First-principles data

Q: What does ωB97M-V/SMD//B3LYP-D4 give for the aqueous cleavage of the Si-N bond of Si(NH2)3-NH2 (a cluster model of silicon nitride) by HF with acetic acid (3 further explicit waters, etchant at 1 mol/L, its parts already together, associative path) (remark: this method missed its lab check)?
A: The electronic energy of the reactant complex relative to the separated reactants is -72.0 kJ/mol, the electronic energy of the first transition state relative to the separated reactants (Si-F forms) is -75.4 kJ/mol, the electronic energy of the first intermediate relative to the separated reactants (adduct) is -122.4 kJ/mol, the electronic energy of the second transition state relative to the separated reactants (H transfer) is -118.7 kJ/mol, the electronic energy of the second intermediate relative to the separated reactants (adduct) is -159.4 kJ/mol and the electronic energy of the third transition state relative to the separated reactants (Si-O forms) is -116.0 kJ/mol.